{"formula": "Y2In3Al2N7", "sg": "#160", "xc": "PET-OMAD-S+D3(BJ) (machine-learned potential)", "lowest q = 0 optical phonon frequency ν_opt (minus sign if imaginary) [cm^-1]": 60.99}
{"formula": "In2AlSb3", "sg": "#156", "xc": "r2SCAN", "lowest q = 0 optical phonon frequency ν_opt (minus sign if imaginary) [cm^-1]": 24.84}
{"formula": "LiSbTe2", "sg": "#164", "case": "under uniaxial strain of -3% in the [0001] direction", "xc": "PBEsol", "lowest q = 0 optical phonon frequency ν_opt (minus sign if imaginary) [cm^-1]": 69.24}
{"formula": "ZrS2 (zirconium disulfide)", "case": "nanosheet, +0.75% uniaxial strain along the shortest lattice vector", "xc": "PET-MAD-S 1.6 (machine-learned potential)", "lowest q = 0 optical phonon frequency ν_opt (minus sign if imaginary) [cm^-1]": 162.3}
{"formula": "CdMg4S5", "sg": "#160", "xc": "PET-OMAD-S (machine-learned potential)", "lowest q = 0 optical phonon frequency ν_opt (minus sign if imaginary) [cm^-1]": 37.21}
{"formula": "CuAlSSe", "sg": "R3m", "case": "-1.5% biaxial strain in the (11-20) plane", "xc": "PET-MAD-S 1.6 (machine-learned potential)", "lowest q = 0 optical phonon frequency ν_opt (minus sign if imaginary) [cm^-1]": 59.01}
{"formula": "ZnCdGe2O6", "sg": "#146", "xc": "MACE-MPA-0 (machine-learned potential)", "lowest q = 0 optical phonon frequency ν_opt (minus sign if imaginary) [cm^-1]": 85.33}
{"formula": "MgCd4O5", "sg": "R3m", "xc": "MACE-MPA-0 (machine-learned potential)", "lowest q = 0 optical phonon frequency ν_opt (minus sign if imaginary) [cm^-1]": 31.46}
{"formula": "NbP (niobium phosphide)", "sg": "#109", "case": "+2.25% biaxial strain parallel to (001)", "xc": "PET-OMat-S (machine-learned potential)", "lowest q = 0 optical phonon frequency ν_opt (minus sign if imaginary) [cm^-1]": 173.3}
{"formula": "HgZnSSe", "sg": "#160", "xc": "PET-MAD-S 1.6 (machine-learned potential)", "lowest q = 0 optical phonon frequency ν_opt (minus sign if imaginary) [cm^-1]": 34.20}
{"formula": "rock-salt vanadium carbide", "case": "+1.6% biaxial strain parallel to (001)", "xc": "PET-MAD-S 1.6 (machine-learned potential)", "lowest q = 0 optical phonon frequency ν_opt (minus sign if imaginary) [cm^-1]": 454.0}
{"formula": "zinc-blende ZnS", "sg": "#216", "case": "-0.75% biaxial strain parallel to (110)", "xc": "PBEsol", "lowest q = 0 optical phonon frequency ν_opt (minus sign if imaginary) [cm^-1]": 283.9, "relative permittivity ε_r (electronic contribution, averaged over directions)": 6.061, "n_avg (long-wavelength limit, mean over directions)": 2.462, "experiment": "unstrained ZnS (zincblende, F-43m): electronic permittivity 5.07, refractive index 2.3"}
{"formula": "AlNbO4 (aluminum niobate)", "sg": "#13", "xc": "SevenNet-l3i5 (machine-learned potential)", "lowest q = 0 optical phonon frequency ν_opt (minus sign if imaginary) [cm^-1]": 133.7}
{"formula": "MgZn3S2Se2", "sg": "#156", "xc": "r2SCAN", "lowest q = 0 optical phonon frequency ν_opt (minus sign if imaginary) [cm^-1]": 45.86}
{"formula": "Ga2PAs", "sg": "P3m1", "xc": "PBE+D3(BJ)", "lowest q = 0 optical phonon frequency ν_opt (minus sign if imaginary) [cm^-1]": 61.60}
{"formula": "TiSiO4 (titanium orthosilicate)", "sg": "#65", "case": "-2% biaxial strain parallel to (001)", "xc": "MACE-MPA-0+D3(BJ) (machine-learned potential)", "lowest q = 0 optical phonon frequency ν_opt (minus sign if imaginary) [cm^-1]": 164.4}
{"formula": "Sr2CaMoO6", "sg": "Fm-3m", "case": "at 4.5 GPa", "xc": "PET-OMat-S (machine-learned potential)", "lowest q = 0 optical phonon frequency ν_opt (minus sign if imaginary) [cm^-1]": -182.4}
{"formula": "W2RhCo5", "sg": "#38", "xc": "PET-OMat-S (machine-learned potential)", "lowest q = 0 optical phonon frequency ν_opt (minus sign if imaginary) [cm^-1]": 101.7}
{"formula": "HfNi2", "sg": "#227", "case": "fixed HfW2 cell", "xc": "PBE", "lowest q = 0 optical phonon frequency ν_opt (minus sign if imaginary) [cm^-1]": -76.14}
{"formula": "Pb3Sn2TiO9", "sg": "#6", "xc": "MACE-MPA-0+D3(BJ) (machine-learned potential)", "lowest q = 0 optical phonon frequency ν_opt (minus sign if imaginary) [cm^-1]": -58.10}
{"formula": "Cs2GeSnBr2Cl4", "sg": "#139", "xc": "rev-vdW-DF2", "lowest q = 0 optical phonon frequency ν_opt (minus sign if imaginary) [cm^-1]": -70.82}
{"formula": "BiTe (bismuth monotelluride)", "sg": "#225", "case": "+1.5% biaxial strain parallel to (110)", "xc": "PBE", "lowest q = 0 optical phonon frequency ν_opt (minus sign if imaginary) [cm^-1]": 81.64}
{"formula": "GeO (germanium monoxide)", "case": "nanosheet", "xc": "LDA", "lowest q = 0 optical phonon frequency ν_opt (minus sign if imaginary) [cm^-1]": 127.6}
{"formula": "Ga2Al2As3Sb", "sg": "#6", "case": "fixed Ga2Al2P3Sb cell", "xc": "MACE-MPA-0 (machine-learned potential)", "lowest q = 0 optical phonon frequency ν_opt (minus sign if imaginary) [cm^-1]": 56.19}